DFT results

crystal & symmetry & case & theory & remark & result \\
\hline
LiTaF6 & R-3 & interstitial Li & r2SCAN with HSE06 band edges & further charges may be stable & (+1/0) thermodynamic transition level above the valence band edge 7.55 eV; (+1/0) thermodynamic transition level below the conduction band edge 1.07 eV \\
monoclinic Al4SrO7 & C2/c, No. 15 & V(Al), site 8f at 0.12 0.44 0.77 & r2SCAN with HSE06 band edges & - & (-1/-2) thermodynamic transition level above the valence band edge 1.63 eV; (-1/-2) thermodynamic transition level below the conduction band edge 3.92 eV; (-2/-3) thermodynamic transition level above the valence band edge 3.31 eV; (-2/-3) thermodynamic transition level below the conduction band edge 2.23 eV \\